Task: estimate the r2SCAN meta-GGA result for Zn in place of In at the interface of TiN(001) on InP(001) (0.72×10¹⁴ per cm²) (remark: a nearly equal site gives another shift; the Fermi level reaches a band edge; an idealized interface; this method failed its lab check on Si and Ge).
Answer: ΔΦ_Bn (doped − undoped) 0.39 eV

Task: estimate the r2SCAN meta-GGA result for Sc dopant on the interfacial Ni site of the NiGe(010)/Ge(001) contact (2D concentration of 0.78×10¹⁴ atoms per cm²) (remark: another sort of site lies lower; the Fermi level reaches a band edge; an idealized interface; this method failed its lab check).
Answer: ΔΦ_Bn (doped − undoped) -0.06 eV

Q: What does HSE06 hybrid DFT give for Mo in place of Co at the interface of CoSi2(110) on Si(110) (1.59×10¹⁴ per cm²) (remark: another sort of site lies lower; an idealized interface; the same calculation in r2SCAN failed its lab check)?
A: The ΔΦ_Bn (doped − undoped) is -0.06 eV.

Q: What does r2SCAN meta-GGA give for Sn_Si substitutional defect at the Si(110)/C49-TiSi2(021) interface (2D concentration of 0.6×10¹⁴ atoms per cm²) (remark: an idealized interface; this method failed its lab check)?
A: The ΔΦ_Bn (doped − undoped) is -0.01 eV.

Q: What does HSE06 hybrid DFT give for PtSi(110)/Si0.5Ge0.5(111) interface with Te substituted for Ge or Si (2D concentration of 1.25×10¹⁴ atoms per cm²) (remark: a nearly equal site gives another shift; the Fermi level reaches a band edge; a lone dopant may differ; an idealized interface; the same calculation in r2SCAN failed its lab check)?
A: The ΔΦ_Bn (doped − undoped) is -0.69 eV.

Q: What does r2SCAN meta-GGA give for substitutional P on the Si site at the Ti3SiC2(0001)/4H-SiC(0001) interface (2D concentration of 3.05×10¹⁴ atoms per cm²) (remark: carriers limit the shift; an idealized interface; this method failed its lab check on Si and Ge)?
A: The ΔΦ_Bn (doped − undoped) is -0.60 eV.

Q: What does HSE06 hybrid DFT give for O as an interstitial at the interface of NiGe(101) on Ge(111) (1.79×10¹⁴ per cm²) (remark: another sort of site lies lower; a coarse k-mesh; an idealized interface; the same calculation in r2SCAN failed its lab check)?
A: The ΔΦ_Bn (doped − undoped) is 0.09 eV.

Task: estimate the r2SCAN meta-GGA result for Te in place of Si at the interface of NiSi(001) on Si(001) (1.12×10¹⁴ per cm²) (remark: a nearly equal site gives another shift; an idealized interface; this method failed its lab check).
Answer: ΔΦ_Bn (doped − undoped) -0.16 eV

Task: estimate the HSE06 hybrid DFT result for P in place of Si at the interface of PtSi(001) on Si(001) (0.84×10¹⁴ per cm²) (remark: an idealized interface; the same calculation in r2SCAN failed its lab check).
Answer: ΔΦ_Bn (doped − undoped) -0.25 eV

Q: What does r2SCAN meta-GGA give for In in place of Si at the interface of NiSi(100) on Si(111) (1.3×10¹⁴ per cm²) (remark: an idealized interface; this method failed its lab check)?
A: The ΔΦ_Bn (doped − undoped) is 0.04 eV.

Task: estimate the r2SCAN meta-GGA result for P in place of Si at the interface of TiC(111) on 4H-SiC(0001) (0.76×10¹⁴ per cm²) (remark: an idealized interface; this method failed its lab check on Si and Ge).
Answer: ΔΦ_Bn (doped − undoped) -0.06 eV

Task: estimate the r2SCAN meta-GGA result for substitutional As on the Si site at the TiN(111)/4H-SiC(0001) interface (2D concentration of 0.76×10¹⁴ atoms per cm²) (remark: carriers limit the shift; an idealized interface; this method failed its lab check on Si and Ge).
Answer: ΔΦ_Bn (doped − undoped) -0.35 eV